Calculated properties

[PBEsol] Zn2Co2Ge in P-3m1, -1.6% axial strain in the [11-20] direction: calculated electronic band gap = 0.0 eV
[BEEF-vdW] 3R-NbSe2 in R3m (remark: without LO-TO splitting): highest phonon wavenumber at q = 0 (without LO–TO splitting) = 273 cm^-1
[SevenNet-0 (machine-learned potential)] InGaAlVAs4 in Pm: min. optical phonon freq. at Γ (imag. as negative) = 41.48 cm^-1
[r²SCAN+D3(BJ)-ATM] thortveitite-type Sc2Ge2O7: calculated E_g^dir = 5.169 eV
[HSE06] GeSi3O8 in P-4: calculated electronic band gap = 7.1 eV
[SCAN] NaAlSnSe4 in I-4: cell volume per atom = 29 A^3/atom
[HISS] GaTiSi in Cmcm, 12 GPa: density of states within about 0.2 eV of the Fermi energy = 0.279 states/eV per atom
[MACE-MPA-0 (machine-learned potential)] Mg3BeO4 in I-42m: elastic tensor component C44 = 97.43 GPa, ν_H = 0.298, polycrystalline longitudinal sound velocity = 8.732 km s⁻¹, polycrystalline shear wave velocity = 4.681 km s⁻¹, elastic Debye temperature θ_D = 704.6 K
[r2SCAN] SnZrO4 in Cmmm: min. optical phonon freq. at Γ (imag. as negative) = 124.1 cm^-1
[PBEsol] CrB-type MoB, (001) plane strained biaxially by +1.6%: min. optical phonon freq. at Γ (imag. as negative) = 182.3 cm^-1
[PET-OMAD-S (machine-learned potential)] BiKSTe in R3m: cell volume per atom = 31 A^3/atom
[r²SCAN+D3(BJ)-ATM] NaHF2 in Pnnm: ε_∞ (isotropic average) = 1.746, directionally averaged long-wavelength refractive index = 1.321 [observed: NaHF2 (R-3m): refractive index = 1.331 (at 589 nm, greatest principal value)]
[PET-OMAD-S (machine-learned potential)] Au2CaSrP2 in P-3m1: compression modulus = 70 GPa
[DD-RSH-CAM] RhTiLiGe in F-43m: calculated electronic band gap = 1.7 eV
[AM05] V2HfC3 in P-3m1: ΔH_f = -0.6 eV/atom
[vdW-DF3-opt2] InLaS2 in R-3m: ΔH_f = -1.4 eV/atom